1. tetragonal Nb3Te2 [#139], neutral Nb on the Te site (Nb_Te), 25-atom cell: DFT (LDA) DOS within ~0.4 eV of E_F 0.688 states/eV per atom
2. tetragonal La2PdAu3Ge4 [#99], substitutional In on the Au site (In_Au) (5-fold site), 1 in 12: hybrid DFT (HSE06) DOS within ~0.4 eV of E_F 0.305 states/eV per atom
3. orthorhombic Mn2PtNi5 [#55], substitutional Au on the Pt site (Au_Pt), 1 in 4: DFT (r2SCAN) DOS within ~0.4 eV of E_F 0.592 states/eV per atom, spin polarization around the Fermi energy -31.53 %, total magnetic moment per cell 44.08 Bohr magnetons, maximum spin magnetic moment on a single atom 3.726 Bohr magnetons
4. orthorhombic LaPd3Ge [#74]: hybrid DFT (HSE06) DOS within ~0.4 eV of E_F 0.387 states/eV per atom
5. tetragonal Zr2InGa2 [#127], substitutional Si on the Ga site (Si_Ga), 25% Si: r2SCAN+SOC DOS within ~0.4 eV of E_F 0.548 states/eV per atom
6. La8SiBi5 [I-4], neutral Si interstitial, 28-atom cell: DFT (PBEsol) DOS within ~0.4 eV of E_F 0.775 states/eV per atom
7. BaLaAl2Ge2 [P-3m1], Ni substituting for Al, 1 in 8: vdW-DF3-opt1 DOS within ~0.4 eV of E_F 0.488 states/eV per atom
8. tetragonal In2CuCl2Br2 [#139]: LDA+U DOS within ~0.4 eV of E_F 0.483 states/eV per atom